DFT results

Formula & Space group & Case & Functional & Remark & Magnetization M [Bohr magnetons per atom] & experiment \\
\hline
CdMnNbO$_6$Zn & P1 & spins antiparallel between neighbouring (001) planes & GGA-PBEsol & - & 0.00 & - \\
CrRh$_3$ & Pm-3m & +3.6% uniaxial deformation along [111] & r²SCAN & - & 0.44 & - \\
IrNi4 & Immm & - & vdW-DF-C09 & - & 0.43 & - \\
Ba$_3$O$_{10}$SrTi$_4$ & I4/mmm & - & GGA-PBEsol & - & 0.03 & - \\
Ge$_2$MnSeTe$_2$ & I4/mmm & - & r²SCAN & not the ground state & 0.83 & - \\
La$_2$Mn$_4$Sn$_4$Y & Immm & - & r²SCAN & not the ground state & 1.51 & - \\
L12 Ni$_3$Pt & - & shear strain of +2.4% between the [110] and [001] directions & DFT-LDA & - & 0.54 & unstrained Ni3Pt (Cu3Au type (L1_2), ordered, Pm-3m): saturation moment per atom 0.38 μB (annealed, ordered; extrapolated to 0 K) \\
CCr$_2$GeLaSi & P4mm & - & r²SCAN & - & 0.59 & - \\
CoNi$_3$Pt$_4$ & C2/m & - & r²SCAN & - & 0.78 & - \\
Co$_7$Fe$_2$ & P-31m & - & r²SCAN & - & 2.04 & - \\
C$_{26}$H$_{12}$Br$_4$FeO$_2$S$_{12}$ & C2/c & ε$_{biax}$ = +2% in the (001) plane & DFT-LDA & - & 0.09 & - \\
wolframite-type MoNiO$_4$ & - & ε$_{biax}$ = -3% in the (001) plane & HSE & - & 0.33 & - \\
Co$_3$GaNi$_2$ & Cmmm & - & GGA-PBEsol & - & 0.86 & - \\
CoFe$_3$Mn$_2$ & C2/m & under biaxial strain of +1.6% in the (001) plane, other dimensions fixed & HSE & - & 2.93 & - \\
Na2Co2TeO6 & C2/m & - & LDA+U & - & 0.55 & - \\
OSe$_2$VY & C2/m & spin-polarized, FM & HSE & - & 0.40 & - \\